Computed values

β-Si3N4 (P63/m), Mg on Si's site next to P on Si's site, in its lowest form at each charge by HSE06 (remark: not checked against measurements) => Ω$_{rel}$ at q = 0 6.4 Å3
Ge-I, fluorine–sulfur complex ($\mathrm{F_{i}}$–$\mathrm{S_{Ge}}$), in its lowest form at each charge by r2SCAN => relaxation volume in charge state +1 with the Fermi level at the valence band maximum 13.1 Å3, relaxation volume (charge state +1, electron reservoir at the CBM) 20.5 Å3, biaxial strain coefficient of the formation energy ((001) plane, tensile strain positive) in charge state +1, Fermi energy at the valence-band maximum -76 meV/%, dE_f/dε for uniaxial stress ∥ [110] (ε > 0 in tension, q = +1, E$_{F}$ = E$_{VBM}$, min. over orientations) -51 meV/%, max. dE_f/dε over orientations (uniaxial stress ∥ [110], tensile ε > 0, q = +1, E$_{F}$ = E$_{VBM}$) -24 meV/%
c-Si, iron–zinc complex ($\mathrm{Fe_{i}}$–$\mathrm{Zn_{Si}}$), in its lowest form at each charge by r2SCAN => Ω$_{rel}$ at q = 0 5.0 Å3, rate of change of formation energy with (001) in-plane biaxial tensile strain at charge 0 -38 meV/%, minimum ∂E$_{form}$/∂ε over orientations, uniaxial tension along [110] with lateral relaxation, charge state 0 -37 meV/%, strain derivative of the defect formation energy for uniaxial stress along [110] (tensile strain positive), charge state 0, maximum over defect orientations 0 meV/%
CoSi$_{2}$ (Fm$\bar{3}$m), single additional Zn atom, having taken the site of one Co, which it pushed off by r2SCAN => ΔV$_{rel}$, 192-site supercell 10.8 Å3, nearest defect atom–Si distance 2.44 angstrom, Bader charge of the Zn defect atom -0.34 e